Q: What does SevenNet-0 (machine-learned potential) give for NbRu7 (P-6m2)?
A: The formation energy is 0.01 eV/atom.

Q: What does r2SCAN+rVV10 give for Pb3GeSe8 (P2/m)?
A: The formation energy is -0.14 eV/atom.

Q: What does SCAN+rVV10 give for CsKO2 (C2/c)?
A: The formation energy is -1.24 eV/atom.

Q: What does BEEF-vdW give for Ru5Rh3 (Amm2)?
A: The formation energy is 0.02 eV/atom.

Task: estimate the r2SCAN+SOC result for RbCd4P2As (P4/mmm).
Answer: formation energy -0.29 eV/atom

Task: estimate the optB88-vdW result for InSbS3 (C2/m) (remark: doubtful: it includes the strain energy of another functional's geometry).
Answer: formation energy -0.48 eV/atom

Q: What does MACE-MPA-0 (machine-learned potential) give for CoAgSn4 (P4/mmm)?
A: The formation energy is -0.01 eV/atom.

Task: estimate the PET-OMat-S (machine-learned potential) result for Cd4SSe2Te (R3m).
Answer: formation energy -0.57 eV/atom

Q: What does LDA give for SrWF6 (P312)?
A: The formation energy is -3.12 eV/atom.

Task: estimate the PBEsol result for PbLaO2Br (I4mm).
Answer: formation energy -2.35 eV/atom

Q: What does mBEEF give for ordered Mg0.5Cd0.5Te (Pmc21)?
A: The formation energy is -0.79 eV/atom.

Q: What does r2SCAN+rVV10 give for ZrAu4 (I4/m)?
A: The formation energy is -0.46 eV/atom.

Q: What does HSE06 give for In2GaSbAs2 (I-4m2) (remark: doubtful: it includes the strain energy of another functional's geometry)?
A: The formation energy is -0.30 eV/atom.

Task: estimate the r2SCAN+SOC result for Ag4SnSb (P4/mmm).
Answer: formation energy 0.11 eV/atom

Q: What does PBEsol give for In2Ga3As4P (I-4m2)?
A: The formation energy is -0.26 eV/atom.

Task: estimate the SG4 result for Pb3Si5Ge8 (R3m) (remark: doubtful: it includes the strain energy of another functional's geometry).
Answer: formation energy 0.22 eV/atom

Q: What does PBEsol give for Na2PH (I4mm)?
A: The formation energy is -0.32 eV/atom.

Q: What does MACE-MPA-0 (machine-learned potential) give for CrMo2Ir6Zn3 (Cmmm)?
A: The formation energy is -0.25 eV/atom.

Q: What does PBEsol give for ordered Ba0.5Sr0.5Mg2 (Imm2)?
A: The formation energy is -0.04 eV/atom.

Task: estimate the r2SCAN+rVV10 result for HfCoGe2Si2 (R3m).
Answer: formation energy -0.28 eV/atom

Task: estimate the SCAN result for Hf2MoNi (P4/mmm).
Answer: formation energy -0.30 eV/atom

Q: What does HSE06 give for Pb4P2IBr (P2/m)?
A: The formation energy is -0.35 eV/atom.

Q: What does rev-vdW-DF2 give for LaPtAs (I41md)?
A: The formation energy is -1.28 eV/atom.

Q: What does PBEsol give for Mn4CP (I422)?
A: The formation energy is -0.07 eV/atom.

Q: What does r2SCAN+rVV10+SOC give for AuAlSeS (Pma2)?
A: The formation energy is -0.72 eV/atom.

Q: What does PBEsol give for Sr2ScRuO6 (Fm-3m) (remark: not the ground state)?
A: The formation energy is -2.56 eV/atom.

Task: estimate the SevenNet-l3i5 (machine-learned potential) result for TiAg2Ga (P63/mmc).
Answer: formation energy 0.03 eV/atom

Task: estimate the r2SCAN result for Ta2Al (Cmcm).
Answer: formation energy -0.17 eV/atom
In experiments on Ta2Al (P42/mnm), the formation enthalpy is -34.2 kJ/mol (298 K, Knudsen effusion mass spectrometry).

Q: What does r2SCAN give for Pb2SSeTe2 (C2) (remark: doubtful: it includes the strain energy of another functional's geometry)?
A: The formation energy is -0.14 eV/atom.

Q: What does MACE-MPA-0 (machine-learned potential) give for YLuO2H2 (P-4m2)?
A: The formation energy is -2.44 eV/atom.

Q: What does WC give for Zr4PdPtSi4 (C2/m) (remark: doubtful: it includes the strain energy of another functional's geometry)?
A: The formation energy is -1.04 eV/atom.

Task: estimate the HSE06 result for Ru3Ir (Pmm2) (remark: doubtful: it includes the strain energy of another functional's geometry).
Answer: formation energy -0.03 eV/atom